Pb3MgS2SeTe (I4mm) / r2SCAN / me*: 0.28 m_e
Cd2Mg2S2TeSe (Pm) / r2SCAN / me*: 0.20 m_e
SnCdRb2Cl6 (R-3) / PBEsol / me*: 0.38 m_e
MgGePAs (I2_12_12_1) / r2SCAN / me*: 0.40 m_e
YScC3N6 (Cm) / PBEsol / me*: 0.88 m_e
Zr3Hf5N8O4 (Imm2) / MS-B86bl (remark: doubtful) / me*: 0.33 m_e
Sn3Ge3N8 (Imm2) / GLLB-SC / me*: 0.15 m_e
Ba2HfZrSn4O14 (C2) / r2SCAN / me*: 0.43 m_e